r²SCAN+rVV10 predicts that (001)-oriented anatase-phase TiO2 with HBr adsorbed on its previously bare surface at an areal density of 1.6 nm⁻² (lateral cell area of 1.28 nm²) (remark: a rebuilt layer, which a real surface needn't reach; from a provisional projection; the starting surface has a lower form) has a ⟨ICOHP⟩ of intact O–Ti back bonds, before modification, surface O sites taking up 1 added H of -2.69 eV and an average O-Ti back-bond ICOHP after surface modification (unbroken bonds, surface O with 1 added H) of -6.98 eV.